First-principles data

Gd6CoCl10 [P-1, triclinic] was studied in DFT-HSE06, where its optical dielectric constant equals 4.90, its index of refraction (n) equals 2.21, its refractive index anisotropy (Δn) equals 0.275, its optical reflectivity at photon energies below E_g equals 0.143 and its electronic polarizability volume equals 63.1 Å³ per formula unit.
Within r2SCAN+U and HSE06, Co2TeO3 [C2/c, monoclinic] is found to have a static ε_r of 15.4.
Within HSE06 with spin–orbit coupling, electron carriers in carlfriesite (CaTe3O8) is found to have a peak thermoelectric power factor per relaxation time at room temperature of 14 ×10¹⁰ W/(m K² s), a peak thermoelectric power factor per relaxation time at 600 K of 33 ×10¹⁰ W/(m K² s) and a peak thermoelectric power factor per relaxation time at 900 K of 47 ×10¹⁰ W/(m K² s).
Electrons in Mg2PN3 [Cmc21] was studied in PBEsol on HSE06 bands, where its maximum phonon energy equals 140 meV.
Within HSE06 with spin–orbit coupling, free holes in Sr3(BO3)P [P63/mmc, hexagonal] is found to have a Seebeck coefficient S at T = 900 K and doping concentration 1e+18 cm⁻³ of 762 μV K⁻¹, a Seebeck coefficient S at T = 900 K and doping concentration 1e+19 cm⁻³ of 563 μV K⁻¹, a Seebeck coefficient S at T = 900 K and doping concentration 1e+20 cm⁻³ of 364 μV K⁻¹ and a Seebeck coefficient S at T = 900 K and doping concentration 1e+21 cm⁻³ of 164 μV K⁻¹.
Within DFT-r2SCAN, CaHfN2 [R-3m, rhombohedral] (calculated at 600 K) is found to have a phonon frequency at 50% of cumulative κ_lat (grain size 100 nm) of 142 cm⁻¹ and a phonon frequency at 90% of cumulative κ_lat (grain size 100 nm) of 322 cm⁻¹.
Within r2SCAN with spin–orbit coupling, free holes in Ca2GeO4 [Pnma, orthorhombic] (remark: The holes are so heavy that they may hop rather than move in bands, which the calculation assumes) is found to have a peak thermoelectric power factor per relaxation time at room temperature of 9.1 ×10¹⁰ W/(m K² s), a peak thermoelectric power factor per relaxation time at 600 K of 12 ×10¹⁰ W/(m K² s) and a peak thermoelectric power factor per relaxation time at 900 K of 12 ×10¹⁰ W/(m K² s).
Free holes in ordered Ba0.5Ca0.5O [Pnma, orthorhombic] was studied in r2SCAN with spin–orbit coupling, where its Seebeck coefficient S at T = 600 K and doping concentration 1e+18 cm⁻³ equals 702 μV K⁻¹, its Seebeck coefficient S at T = 600 K and doping concentration 1e+19 cm⁻³ equals 504 μV K⁻¹, its Seebeck coefficient S at T = 600 K and doping concentration 1e+20 cm⁻³ equals 310 μV K⁻¹ and its Seebeck coefficient S at T = 600 K and doping concentration 1e+21 cm⁻³ equals 138 μV K⁻¹.
Within r2SCAN with spin–orbit coupling, Sn2P2Se6 [P21/c, monoclinic] (remark: The undoped crystal's own electrons and holes change the coefficient by 10 μV/K or more up to 10¹⁸ per cm³ at 900 K, and the second set's often at heavier doping and lower temperature too. Those values hang on the gap, and on giving electrons and holes the same relaxation time. r2SCAN usually makes a gap too narrow. HSE06 gives these bands a gap of 1.67 eV) is found to have a Seebeck coefficient α (undoped, direction of maximum σ, T = 900 K) of -575 μV K⁻¹, a Seebeck coefficient α without doping (second most conductive axis, T = 900 K) of 35 μV K⁻¹ and an undoped Seebeck coefficient along the third-best conducting direction at 900 K of -410 μV K⁻¹.
Free holes in SrLaAlS4 [P21/m, monoclinic] was studied in HSE06 with spin–orbit coupling, where its Seebeck coefficient S at T = 900 K and doping concentration 1e+18 cm⁻³ equals 672 μV K⁻¹, its Seebeck coefficient S at T = 900 K and doping concentration 1e+19 cm⁻³ equals 474 μV K⁻¹, its Seebeck coefficient S at T = 900 K and doping concentration 1e+20 cm⁻³ equals 277 μV K⁻¹ and its Seebeck coefficient S at T = 900 K and doping concentration 1e+21 cm⁻³ equals 94 μV K⁻¹.
Free holes in TmAgSi [P-62m, hexagonal] was studied in DFT-HSE06, where its Seebeck coefficient S at room temperature and doping concentration 1e+18 cm⁻³ equals -15 μV K⁻¹, its Seebeck coefficient S at room temperature and doping concentration 1e+19 cm⁻³ equals -15 μV K⁻¹, its Seebeck coefficient S at room temperature and doping concentration 1e+20 cm⁻³ equals -13 μV K⁻¹ and its Seebeck coefficient S at room temperature and doping concentration 1e+21 cm⁻³ equals 36 μV K⁻¹.
La3CuSnS7 [P63, hexagonal] (calculated at 600 K) was studied in DFT-r2SCAN, where its median mean free path (MFP) of heat-conducting phonons equals 25 nm, its median velocity of the phonons responsible for heat conduction equals 2.3 km/s and its median τ_ph (heat carriers) equals 10 ps.